DFT results

DD-PBE0 on HSE06 geometries gives Si at the Al position adjacent to Zn at the Al position (Si_Al–Zn_Al) in corundum (aluminum(III) oxide) (charge +1, spin 1/2, about C1 symmetry, nucleus: O with 3 Al at 1.87 to 1.94 Å and 1 Zn at 2.06 Å, 2.56 Å from the atom with the most spin) an isotropic ¹⁷O hyperfine constant A_iso of -32.8 MHz, an A_dip(¹⁷O) (A∥ = A_iso + 2A_dip) of -36.3 MHz, an electric quadrupole interaction constant eQV_zz/h of O-17 of -4.12 MHz and a Voronoi spin population of the atom of 0.213 electrons.

r2SCAN on HSE06 geometries predicts that Be on Ga's site next to interstitial Li in beta-Ga2O3 (space group C2/m) (charge +1, spin 1/2, on the Ga site with 4 O at a mean 1.84 Å, about Cs symmetry, nucleus: O with 1 Be at 1.56 Å and 2 Ga at 1.83 to 1.94 Å, 2.93 Å from the atom with the most spin, mean of 2 alike) (remark: in a test radical the isotropic part was over 25% off the all-electron value) has an isotropic ¹⁷O hyperfine constant A_iso of -5.73 MHz and an A_dip(¹⁷O) (A∥ = A_iso + 2A_dip) of -7.67 MHz.

PBEsol on HSE06 geometries predicts that F on O's site next to W on Hf's site in HfZrO4 (space group Pc) (polar orthorhombic phase, Hf and Zr in alternate (001) planes, charge +1, spin 1, on the O site with 2 Hf and 1 Zr at a mean 2.11 Å, about C1 symmetry, nucleus: O with 1 W at 2.06 Å, 1 Hf at 2.15 Å and 2 Zr at 2.18 to 2.29 Å, 2.06 Å from the atom with the most spin) has an isotropic ¹⁷O hyperfine constant A_iso of 1.13 MHz, an A_dip(¹⁷O) (A∥ = A_iso + 2A_dip) of -2.66 MHz, an electric quadrupole interaction constant eQV_zz/h of O-17 of -1.71 MHz and a Voronoi spin population of the atom of 0.064 electrons.

PBEsol on HSE06 geometries gives S at the O position adjacent to an interstitial Cu atom (S_O–Cu_i) in monoclinic hafnium(IV) oxide (space group #14) (charge 0, spin 1/2, on the O site with 3 Hf at a mean 2.08 Å, about C1 symmetry, nucleus: O with 4 Hf at 2.14 to 2.28 Å, 3.01 Å from the atom with the most spin) (remark: this charge is never the stable one) an isotropic ¹⁷O hyperfine constant A_iso of -9.01 MHz, an A_dip(¹⁷O) (A∥ = A_iso + 2A_dip) of -6.61 MHz, an electric quadrupole interaction constant eQV_zz/h of O-17 of -0.36 MHz and a Voronoi spin population of the atom of 0.060 electrons.

PBEsol on HSE06 geometries predicts that Co at the Zr position (Co_Zr) in m-zirconium(IV) oxide (charge 0, spin 5/2, about C1 symmetry, nucleus: O with 2 Zr at 2.02 to 2.03 Å and 1 Co at 2.06 Å, 2.06 Å from the atom with the most spin) has an isotropic ¹⁷O hyperfine constant A_iso of -9.92 MHz, an A_dip(¹⁷O) (A∥ = A_iso + 2A_dip) of -5.11 MHz, an electric quadrupole interaction constant eQV_zz/h of O-17 of -2.35 MHz and a Voronoi spin population of the atom of 0.159 electrons.

PBEsol on HSE06 geometries predicts that Sc at the Mg position adjacent to Ti at the Mg position (Sc_Mg–Ti_Mg) in magnesium monoxide (charge +1, spin 1, about C2v symmetry, nucleus: O with 4 Mg at 2.07 to 2.16 Å, 1 Sc at 2.11 Å and 1 Ti at 2.15 Å, 2.15 Å from the atom with the most spin, mean of 2 alike) has an isotropic ¹⁷O hyperfine constant A_iso of 2.67 MHz, an A_dip(¹⁷O) (A∥ = A_iso + 2A_dip) of 1.74 MHz, an electric quadrupole interaction constant eQV_zz/h of O-17 of 0.89 MHz and a Voronoi spin population of the atom of 0.062 electrons.

r2SCAN on HSE06 geometries gives Cu at the Zn position adjacent to Na at the Zn position (Cu_Zn–Na_Zn) in zinc monoxide (charge -1, spin 1/2, about Cs symmetry, nucleus: O with 4 Zn at 1.97 to 1.99 Å, 4.92 Å from the atom with the most spin, mean of 2 alike) (remark: in a test radical the isotropic part was over 25% off the all-electron value) an isotropic ¹⁷O hyperfine constant A_iso of -1.80 MHz and an A_dip(¹⁷O) (A∥ = A_iso + 2A_dip) of -0.73 MHz.

r2SCAN on HSE06 geometries gives B at the Si position adjacent to Si on the Hf site (B_Si–Si_Hf) in zircon-type hafnium(IV) silicate (charge 0, spin 1/2, about C1 symmetry, nucleus: O with 1 Si at 1.59 Å and 1 Hf at 2.00 Å, 2.12 Å from the atom with the most spin) (remark: a lower, rearranged state exists; in a test radical the isotropic part was over 25% off the all-electron value) an isotropic ¹⁷O hyperfine constant A_iso of -88.4 MHz and an A_dip(¹⁷O) (A∥ = A_iso + 2A_dip) of -43.7 MHz.

r2SCAN on HSE06 geometries gives Ga at the Ti position adjacent to the O vacancy (Ga_Ti–V_O) in rutile titanium(IV) oxide (space group #136) (charge +2, spin 1/2, about C1 symmetry, nucleus: O with 2 Ti at 1.91 to 2.00 Å and 1 Ga at 1.96 Å, 2.67 Å from the atom with the most spin) (remark: in a test radical the isotropic part was over 25% off the all-electron value) an isotropic ¹⁷O hyperfine constant A_iso of -4.74 MHz and an A_dip(¹⁷O) (A∥ = A_iso + 2A_dip) of -5.50 MHz.

HSE06 hybrid DFT gives Ca at the Y position adjacent to N at the O position (Ca_Y–N_O) in bixbyite yttrium sesquioxide (charge +2, spin 1, on the Y site with 6 O at a mean 2.28 Å, about C1 symmetry, nucleus: O with 4 Y at 2.28 to 2.31 Å, 2.89 Å from the atom with the most spin) an isotropic ¹⁷O hyperfine constant A_iso of -2.60 MHz, an A_dip(¹⁷O) (A∥ = A_iso + 2A_dip) of -2.27 MHz, an electric quadrupole interaction constant eQV_zz/h of O-17 of 0.93 MHz, a nuclear quadrupole coupling asymmetry η of 0.80, a Voronoi spin population of the atom of 0.024 electrons and a PAW-sphere s spin population of the atom of 0.001 electrons.

r2SCAN on HSE06 geometries gives Ga at the Ge position adjacent to Ga at the Ge position (Ga_Ge–Ga_Ge) in rutile germanium(IV) oxide (charge 0, spin 1, about Cs symmetry, nucleus: O with 3 Ge at 1.89 to 1.90 Å, 2.61 Å from the atom with the most spin, mean of 2 alike) (remark: in a test radical the isotropic part was over 25% off the all-electron value) an isotropic ¹⁷O hyperfine constant A_iso of -3.08 MHz and an A_dip(¹⁷O) (A∥ = A_iso + 2A_dip) of -3.75 MHz.